Task: estimate the PBE result for monoclinic ScBSb2 (Cm).
Answer: electronic density of states near the Fermi level (within about 0.4 eV) 0.291 states/eV per atom

Q: What does HSE03 give for a sheet of HfSn3S7Se?
A: The E_vac − E_VBM is 7.1 eV.

Task: estimate the PBEsol result for tetragonal RbAgCuBr4 (P42/mmc) (+1% biaxial strain in the (100) plane).
Answer: c 9.543 Å, crystal density 3.939 g/cm^3, mean nearest-neighbour distance 2.602 Å, shortest Br–neighbor distance in the first coordination shell 2.422 Å, longest Br–neighbour distance in the first coordination sphere 2.625 Å and out-of-plane strain ε_⊥ for the (100) orientation -0.701 %

Task: estimate the r2SCAN result for TiMoN2 (Pmm2).
Answer: crystal density 7.266 g/cm^3, mean nearest-neighbour distance 2.146 Å, cell length a 2.771 Å, b-axis lattice constant 2.866 Å, c 4.945 Å and average Mo-site bond length (6 nearest neighbors) 2.162 Å